Simulation summary

When a neutral Al vacancy in YbCuAl2 (C2/m) (36-atom cell) is calculated with HISS, the mean density of states in a window of roughly ±0.4 eV centred on E_F is 0.322 states/eV per atom.
We ran r2SCAN+SOC on a Nb_Al center (site 3 of 3) in WAl5 (P6322, no. 182) (1 in 30) and found that its mean density of states in a window of roughly ±0.4 eV centred on E_F is 0.247 states/eV per atom.
We ran r2SCAN+D3(BJ) on MgPtSn (P-62m) and found that its mean density of states in a window of roughly ±0.2 eV centred on E_F is 0.314 states/eV per atom.
We ran DFT-r2SCAN on the (001) surface of Y3Fe4Ga4 (I-43m) (7.3 Å film) (remark: doubtful) and found that its work function φ is 4.63 eV.
When a neutral Si_Se center (4-fold site) in ordered Zr0.5Ti0.5SiSe (P4mm, no. 99) (24-atom cell) is calculated with DFT-PBEsol, the calculated ε(lowest unoccupied) − ε(highest occupied) is 0.000 eV.
When a neutral Si-on-Zn antisite (4-fold site) in Ba3Zn4Si4 (Immm) (33-atom cell, from the pure elements) is calculated with DFT-PBEsol, the energy of formation is 0.40 eV.
When the TlInF3(110) surface (C2/m, no. 12) (8.4 Å film) is calculated with DFT-PBEsol, the ionisation energy is 6.13 eV.
In experiments on UOTe (P4/nmm), a = 4.004, c = 7.491 Å (PbFCl type). When UOTe (P4/nmm, no. 129) is calculated with DFT-PBEsol, the unit-cell edge length a is 3.939 Å and the cell parameter along the c axis is 7.393 Å.
When a Cl_O center (2-fold site) in NaBiHf2O6 (C2/m, no. 12) (1 in 18) is calculated with DFT-PBEsol, the unit-cell edge length a is 11.36 Å, the unit cell dimension b is 5.627 Å, the cell parameter along the c axis is 5.596 Å, the mean nearest-neighbor distance d_NN of the dopant site is 2.429 Å and the lattice volume change on a per-atom basis is 0.838 %.
We ran DFT-r2SCAN on the (010) surface of Ti2Ru (Cmcm) (13.2 Å film) and found that its work function φ is 4.41 eV.
We ran DFT (LDA) on Sr2CuPd (Cm, no. 8) and found that its mean density of states in a window of roughly ±0.4 eV centred on E_F is 0.582 states/eV per atom.
When the ScNb2Si2(100) surface (P4/mbm, no. 127) (13.7 Å film) is calculated with DFT-r2SCAN, the work function φ is 3.84 eV.
When an In_Bi center (6-fold site) in laitakarite (Bi4Se3) (R-3m, no. 166) (1 in 16) is calculated with rVV10, the ΔE_sub is -0.05 eV.
We ran DFT-r2SCAN on the Ti2In5(100) surface (P4/mbm, no. 127) (9.9 Å film) and found that its work function φ is 3.88 eV.
When a neutral Sb_Ga center (site 3 of 7) in ordered Ga0.875Al0.125As0.875Sb0.125 (R3m, no. 160) (48-atom cell) is calculated with DFT-r2SCAN (remark: doubtful), the net magnetic moment of the simulation cell (spin only) is 0.148 μ_B and the maximum local spin moment is 0.021 μ_B.
When Zr4GaCo (I422, no. 97) is calculated with DFT (LDA) (remark: doubtful: it includes the strain energy of another functional's geometry), the formation energy referenced to the I4/mcm phases of Zr2Co and Zr2Ga is 43.24 meV per atom.
When a Mn_V center in Zr2VCN2 (P3m1, no. 156) (1 in 4) is calculated with DFT-PBEsol, the unit-cell edge length a is 3.180 Å, the cell parameter along the c axis is 7.493 Å, the average nearest-neighbor distance at the 6-coordinate dopant site is 2.145 Å and the lattice volume change on a per-atom basis is 0.444 %.
When a neutral N_i center in Ca3Pd2 (P4/mbm, no. 127) (30-atom cell, Pd-rich) is calculated with MS0 (remark: doubtful: it includes the strain energy of another functional's geometry), the energy of formation is -1.12 eV.
We ran rVV10 on AgCuS6 (C2/m, no. 12) and found that its enthalpy of formation is -0.12 eV per atom.
We ran DFT-r2SCAN on a Ti_Sc center (site 1 of 3) in MgSc3Pt2 (Pmc21, no. 26) (1 in 12) and found that its ΔE_sub is 0.87 eV.
We ran r2SCAN+SOC on a neutral Si vacancy (site 3 of 4) in Ge5Si4C (Cm) (30-atom cell, from the pure elements) (remark: doubtful: it includes the strain energy of another functional's geometry) and found that its energy of formation is 0.88 eV.
We ran DFT-PBEsol on the La2YNi2B2N3(100) surface (I4/mmm, no. 139) (3.6 Å film) and found that its calculated band-gap energy is 0.00 eV.
We ran mBEEF on a neutral Mg vacancy (11-fold site) in Mg5RhAg (P4/mmm) (28-atom cell) and found that its mean density of states in a window of roughly ±0.4 eV centred on E_F is 0.387 states/eV per atom.
We ran DFT-r2SCAN on Li14Cu2O9 (P-3, no. 147) and found that its V/N is 8.9 Å^3/atom.